## AlF(ads) on NiAl(110) with Al/Ni termination
rev-vdW-DF2 results
shortest bond from adsorbate Al to surface Ni: 2.35 Å
shortest bond from adsorbate Al to surface Al: 2.79 Å
Al-F bond length within the adsorbate: 1.66 Å

## AlHCl(ads) on Ni(111)
rev-vdW-DF2 results
remark: some starts fell apart, so it may be short-lived
shortest bond from adsorbate Al to surface Ni: 2.37 Å
shortest bond from adsorbate Cl to surface Ni: 2.33 Å
Al-Cl bond length within the adsorbate: 2.28 Å
Al-H bond length within the adsorbate: 1.59 Å